DFT results

- La2HgPbSi2 (space group Imm2), (010) surface, 6.8 Å film: PBEsol E_vac − EF 3.21 eV
- AuNi2(100) (space group #12), d_slab = 6.5 Å: LDA (remark: doubtful: it includes the strain energy of another functional's geometry) surface energy per unit area 1.76 J m-2
- BiSbSeTe2 (space group #12): LDA (remark: doubtful: it includes the strain energy of another functional's geometry) formation energy -0.23 eV per atom
- Ta5ZrC6(100) (space group #12), d_slab = 4.8 Å: PBE average nearest-neighbor distance 2.189 Å, slab thickness d between the centres of the outermost atoms 3.255 Å, separation of the closest pair of atoms 2.126 Å
- TiMg2GeO6 (space group #146), copper-on-magnesium substitution (CuMg) (site 1 of 2), substituted fraction x = 1/8: PBEsol a-axis length 5.017 Å, unit-cell edge length c 13.77 Å, average distance from the impurity site to the 6 nearest atoms 2.100 Å, atomic volume change ΔΩ/Ω0 -0.107 %
- titanium diselenide (TiSe2), bismuth-on-titanium substitution (BiTi) in a sheet, 25% Bi doping: PBEsol (remark: doubtful) electronic density of states near the Fermi level (within about 0.4 eV) 0.373 states/eV per atom
- Al2GaInN4 (space group #156): PBE mean atomic volume 12.2 A^3/atom
- ordered GaP0.5As0.5(11-20) (space group #156), d_slab = 7.8 Å: PBE E_vac − E_CBM 3.79 eV
- Mg2PbO4 (space group Fd-3m): MACE-MPA-0 (machine-learned potential) GH 53.96 GPa, Young's modulus (Voigt–Reuss–Hill average) 141.5 GPa, C11 165.7 GPa, C12 104.2 GPa, C44 78.61 GPa, highest Γ-point phonon frequency of the simulation cell 576.7 cm⁻¹
- rutile GeO2 (space group P42/mnm), (100) surface, 4.4 Å film: TPSS calculated lowest direct band-gap energy E_dir 3.096 eV [expt.: bulk GeO2 (rutile, P42/mnm): optical gap 5.35 eV (direct-allowed transition)]
- wurtzite magnesium telluride(10-10) (space group #186), d_slab = 11.9 Å: r2SCAN average nearest-neighbor distance 2.740 Å, slab thickness d between the centres of the outermost atoms 9.702 Å, separation of the closest pair of atoms 2.666 Å
- hafnium ditelluride (HfTe2), neutral tellurium vacancy (VTe) in a sheet, cell size N_atoms = 36: LDA E_vac − EF 4.87 eV
- Ga4Se3S (space group P3m1), Ge substituting for Ga (site 1 of 4), 1 in 16: PBE+D3(BJ) (remark: doubtful: the moment doesn't fit the electron count, so bands are partly filled on this k-mesh) total spin moment ms of the cell 0.759 μB, largest local spin magnetic moment μ_spin 0.080 μB
- Hf2GeSiO8 (space group #82): PW91 average electron effective mass 1.18 m_0
- SnGe4C (space group #156): PBE a-axis length 3.922 Å, unit-cell edge length c 9.859 Å, crystallographic density Dx 5.327 g/cm3, average nearest-neighbor distance 2.305 Å, separation of the closest pair of atoms 2.011 Å
- In6AlAs7 (space group I-4m2), neutral As-on-In antisite (site 2 of 3), 28-atom cell, from the pure elements: SevenNet-l3i5 (machine-learned potential) defect formation energy 1.20 eV